{"compound": "amorphous WO₃ with 4.1 OH/nm² (model of the native oxide on W)", "system": "reaction [C4H12NSi]H* + MoCl5 → [C4H12NSi]MoCl4* + HCl at a full inhibitor layer of bis(dimethylamino)dimethylsilane (bound by SiMe2(NMe2)2 + 2 H* → SiC4H13N* + C2H7N; 2.0 per nm²), slab cell with a surface area of 1.46 nm²", "method": "optB88-vdW//r²SCAN+rVV10", "remark": "not checked against measurements; one patch of a glass that a learned potential made; other bonds change too; the reference layer relaxed to a lower form", "apparent barrier (transition state vs. separated reactants) [eV]": -0.40, "reaction barrier from the adsorbed state [eV]": 0.44}
{"compound": "Si₃N₄ in non-crystalline form", "system": "reaction Si-N + H2S → Si-SH + H-N of one molecule with one Si-N bond, attack on the Si of an SiN4 unit at one 1.82 Å bond chosen for a low saddle point, leaving N shared by 3 Si at 90° and 134° to that bond", "method": "PBE0-D3(BJ) on r²SCAN+rVV10 geometries", "remark": "barely checked against measurements; a learned potential made the glass; other bonds change too; probably about 0.2 eV too low, to judge by coupled cluster on molecules; the highest of 2 saddles", "transition-state energy relative to the gas-phase molecule and pristine glass [eV]": 2.84}
{"compound": "a-Al₂O₃ with a surface OH coverage of 7.2 per nm²", "system": "reaction [C6H6N]* + Ru(tmm)(CO)3 → [C6H6N]Ru(tmm)(CO)2* + CO (Ru(tmm)(CO)3 = tricarbonyl(trimethylenemethane)ruthenium) at a full inhibitor layer of aniline (bound by aniline + OH* → C6H6N* + H2O; 4.5 per nm²), slab cell with a surface area of 1.11 nm²", "method": "r²SCAN+rVV10", "remark": "not checked against measurements; from a constrained structure, not a true saddle; one patch of a glass that a learned potential made; the slab has a lower form", "apparent barrier (transition state vs. separated reactants) [eV]": 6.69, "reaction barrier from the adsorbed state [eV]": 7.17}
{"compound": "hydrogenated amorphous silicon carbonitride (a-SiCN:H, 21 at.% H, Si₄₆N₃₂C₂₆H₂₈ cell)", "system": "reaction Si-C + H2O → Si-OH + H-C of one molecule with one Si-C bond, for cleavage of one typical 2.08 Å bond between the Si under attack (bound to 1 H, 1 N, 2 C) and the departing C (bound to 1 H, 3 Si, at 93°, 120° and 138° to that bond)", "method": "r²SCAN on r²SCAN+rVV10 geometries", "remark": "barely checked against measurements; the glass is a bond-switching model; this glass's gap and easiest reactions may be those of defects; probably about 0.2 eV too low, to judge by coupled cluster on molecules", "transition-state energy relative to the gas-phase molecule and pristine glass [eV]": 1.60, "ΔE‡ relative to the molecule's lowest minimum beside the bond [eV]": 1.21}
{"compound": "bare Ru(0001)", "system": "reaction [C2H2N3]H* + Hf(NMe2)4 → [C2H2N3]Hf(NMe2)3* + HNMe2 (Hf(NMe2)4 = tetrakis(dimethylamido)hafnium) at a full inhibitor layer of 1,2,4-triazole (bound by triazole → C2H3N3*; 3.8 per nm²), 1.57 nm² cell", "method": "rev-vdW-DF2//r²SCAN+rVV10", "remark": "not checked against measurements", "apparent barrier (transition state vs. separated reactants) [eV]": 0.43, "reaction barrier from the adsorbed state [eV]": 1.19, "ΔEr for forming the adsorbed products from the non-interacting reactants [eV]": 0.26, "overall energy change of reaction from isolated reactants to isolated products [eV]": -0.16}
{"compound": "a-InGaZnO₄ with a surface OH coverage of 6.9 per nm²", "system": "reaction [C4H9S]* + HfCl4 → Cl* + [C4H9S]HfCl3 at a full inhibitor layer of butanethiol (bound by BuSH + OH* → C4H9S* + H2O; 5.2 per nm²), slab cell with a surface area of 1.16 nm²", "method": "rev-vdW-DF2//r²SCAN+rVV10", "remark": "not checked against measurements; from a constrained structure, not a true saddle; one patch of a glass that a learned potential made; the slab has a lower form", "apparent barrier (transition state vs. separated reactants) [eV]": 0.02, "reaction barrier from the adsorbed state [eV]": 0.22}
{"compound": "bare Mo(110)", "system": "reaction Mo(NMe2)4 → Mo(NMe2)3* + NMe2* (Mo(NMe2)4 = tetrakis(dimethylamido)molybdenum) at a full inhibitor layer of aniline (bound by aniline → C6H6N* + ½ H2; 2.6 per nm²), less one molecule per cell,, 1.54 nm² cell", "method": "optB88-vdW//r²SCAN+rVV10", "remark": "not checked against measurements; an unconfirmed saddle", "apparent barrier (transition state vs. separated reactants) [eV]": 0.23, "ΔETS, inhibited minus uninhibited surface, each at its best site [eV]": 4.07}
{"compound": "a-HfO₂ with a surface OH coverage of 6.7 per nm²", "system": "reaction O-H* + HfCp2Me2 → O-Hf(C5H5)Me2* + CpH (HfCp2Me2 = bis(cyclopentadienyl)dimethylhafnium) at a full inhibitor layer of trimethoxy(propyl)silane (bound by Si(nPr)(OMe)3 + H* → SiC5H13O2* + CH4O; 2.5 per nm²), slab cell with a surface area of 1.19 nm²", "method": "rev-vdW-DF2//r²SCAN+rVV10", "remark": "not checked against measurements; from a constrained structure, not a true saddle; one patch of a glass that a learned potential made; other bonds change too", "apparent barrier (transition state vs. separated reactants) [eV]": 3.47, "reaction barrier from the adsorbed state [eV]": 4.07, "ΔETS, inhibited minus uninhibited surface, each at its best site [eV]": 3.24}
{"compound": "amorphous SiO2 with 4.1 OH per nm²", "system": "reaction [C4H12NSi]* + Ru(dmbd)(CO)3 → [C4H12NSi]Ru(dmbd)(CO)2* + CO (Ru(dmbd)(CO)3 = tricarbonyl(2,3-dimethylbutadiene)ruthenium) at a full inhibitor layer of bis(dimethylamino)dimethylsilane (bound by SiMe2(NMe2)2 + H* → SiC4H12N* + C2H7N; 2.1 per nm²), 1.45 nm² cell", "method": "ωB97M-V//r²SCAN+rVV10", "remark": "not checked against measurements; an unconfirmed saddle; one patch of a glass that a learned potential made; the slab has a lower form", "apparent barrier (transition state vs. separated reactants) [eV]": 1.05, "reaction barrier from the adsorbed state [eV]": 1.86}
{"compound": "clean (110) facet of W", "system": "reaction Hf(NEtMe)4 → Hf(NEtMe)3* + NEtMe* (Hf(NEtMe)4 = tetrakis(ethylmethylamido)hafnium) at a full inhibitor layer of acetic acid (bound by AcOH → C2H3O2* + ½ H2; 7.4 per nm²), slab cell with a surface area of 1.48 nm²", "method": "r²SCAN+rVV10", "remark": "not checked against measurements; a surface atom is drawn up, over an unknown barrier; from a constrained structure, not a true saddle; the inhibitors move aside, over an unknown barrier", "apparent barrier (transition state vs. separated reactants) [eV]": 6.66, "reaction barrier from the adsorbed state [eV]": 7.35, "ΔETS, inhibited minus uninhibited surface, each at its best site [eV]": 9.93}
{"compound": "clean TiN(100)", "system": "reaction Ru(chd)(CO)3 → Ru(chd)(CO)2* + CO* (Ru(chd)(CO)3 = tricarbonyl(1,3-cyclohexadiene)ruthenium) at a full inhibitor layer of acetic acid (bound by AcOH → C2H3O2* + ½ H2; 5.6 per nm²), less one molecule per cell,, slab cell with a surface area of 1.78 nm²", "method": "r²SCAN+rVV10", "remark": "not checked against measurements; from a constrained structure, not a true saddle", "apparent barrier (transition state vs. separated reactants) [eV]": 0.18, "reaction barrier from the adsorbed state [eV]": 1.43, "ΔETS, inhibited minus uninhibited surface, each at its best site [eV]": 1.10}
{"compound": "clean (1̄11) facet of monoclinic ZrO₂", "system": "reaction Hf(NEtMe)4 → Hf(NEtMe)3* + NEtMe* (dissociative adsorption), lateral cell area of 1.33 nm²", "method": "HSE06-D3(BJ)//r²SCAN+rVV10", "remark": "r2SCAN+rVV10 missed its lab check on barriers; a lower path may exist; crowded by its periodic images", "apparent activation energy (TS relative to the separated reactants) [eV]": -2.95, "reverse barrier [eV]": 0.30}